According to hybrid DFT (HSE06), N on O's site next to P on Si's site in α-quartz SiO2 [P3221] (charge -1, spin 1/2, about C1 symmetry, nucleus: N with 1 P at 1.56 Å and 1 Si at 1.63 Å, part of the defect, 1.56 Å from the atom with the most spin) (remark: this charge is never the stable one) has a ¹⁴N isotropic hyperfine coupling constant of 11.1 MHz, a ¹⁴N dipolar HFCC A_dip (A∥ = A_iso + 2A_dip) of 2.64 MHz, a ¹⁴N nuclear quadrupole coupling constant of 2.27 MHz, a η_Q of 0.24, a Voronoi atomic spin population ρ of 0.047 electrons and an integrated s spin density inside the atomic PAW sphere of 0.004 electrons.

At the DD-PBE0 on HSE06 geometries level, Cr on Ga's site in wurtzite GaN [P63mc] (charge 0, spin 3/2, about C1 symmetry, nucleus: N with 3 Ga at 1.95 Å and 1 Cr at 1.96 Å, 1.96 Å from the atom with the most spin) shows a ¹⁴N isotropic hyperfine coupling constant of -3.77 MHz, a ¹⁴N dipolar HFCC A_dip (A∥ = A_iso + 2A_dip) of -0.74 MHz, a ¹⁴N nuclear quadrupole coupling constant of -0.30 MHz and a Voronoi atomic spin population ρ of 0.002 electrons.

According to DD-PBE0 on HSE06 geometries, the P_Si–V_N complex in beta-Si₃N₄ [P6₃/m] (charge +1, spin 1/2, on the N site with 3 Si at a mean 1.74 Å, about C1 symmetry, nucleus: N with 1 P at 1.68 Å and 2 Si at 1.75 to 1.77 Å, 1.68 Å from the atom with the most spin) (remark: this charge is never the stable one) has a ¹⁴N isotropic hyperfine coupling constant of 15.4 MHz, a ¹⁴N dipolar HFCC A_dip (A∥ = A_iso + 2A_dip) of 2.37 MHz, a ¹⁴N nuclear quadrupole coupling constant of -3.05 MHz and a Voronoi atomic spin population ρ of 0.044 electrons.

At the DD-PBE0 on HSE06 geometries level, the Oᵢ defect in w-AlN (charge -1, spin 1/2, about Cs symmetry, nucleus: N with 4 Al at 1.84 to 1.96 Å, 2.41 Å from the atom with the most spin) (remark: this charge is never the stable one) shows a ¹⁴N isotropic hyperfine coupling constant of 24.1 MHz, a ¹⁴N dipolar HFCC A_dip (A∥ = A_iso + 2A_dip) of 5.72 MHz, a ¹⁴N nuclear quadrupole coupling constant of 0.48 MHz and a Voronoi atomic spin population ρ of 0.108 electrons.

At the r2SCAN on HSE06 geometries level, the N_O defect in polar orthorhombic HfO₂ [Pca2₁] (charge +2, spin 1/2, on the O site with 3 Hf at a mean 2.10 Å, about C1 symmetry, nucleus: N with 1 O at 1.39 Å and 2 Hf at 2.10 to 2.20 Å, part of the defect and with the most spin) (remark: the electron may be partly the host's own; in a test radical the isotropic part was over 25% off the all-electron value) shows a ¹⁴N isotropic hyperfine coupling constant of 53.4 MHz and a ¹⁴N dipolar HFCC A_dip (A∥ = A_iso + 2A_dip) of 39.6 MHz.

At the r2SCAN on HSE06 geometries level, a vacancy of N in h-BN [P63/mmc] (at the measured lattice, charge 0, spin 1/2, about Cs symmetry, nucleus: N with 3 B at 1.44 to 1.48 Å, 2.81 Å from the atom with the most spin, mean of 2 alike) (remark: in a test radical the isotropic part was over 25% off the all-electron value) shows a ¹⁴N isotropic hyperfine coupling constant of -1.69 MHz and a ¹⁴N dipolar HFCC A_dip (A∥ = A_iso + 2A_dip) of 0.22 MHz.

At the PBEsol on HSE06 geometries level, Sb on Si's site in Si2N2O [Cmc21] (charge 0, spin 1/2, about C1 symmetry, nucleus: N with 2 Si at 1.71 to 1.72 Å and 1 Sb at 1.99 Å, 1.99 Å from the atom with the most spin) shows a ¹⁴N isotropic hyperfine coupling constant of 20.1 MHz, a ¹⁴N dipolar HFCC A_dip (A∥ = A_iso + 2A_dip) of 3.26 MHz, a ¹⁴N nuclear quadrupole coupling constant of -2.45 MHz and a Voronoi atomic spin population ρ of 0.063 electrons.

According to PBEsol on HSE06 geometries, the Ge_Si–Nᵢ complex in diamond cubic Si (charge 0, spin 1/2, about Cs symmetry, nucleus: N with 3 Si at 1.73 to 1.77 Å, part of the defect, 1.73 Å from the atom with the most spin) (remark: rough, as it's sensitive to the k-mesh) has a ¹⁴N isotropic hyperfine coupling constant of 3.35 MHz and a ¹⁴N dipolar HFCC A_dip (A∥ = A_iso + 2A_dip) of 0.59 MHz.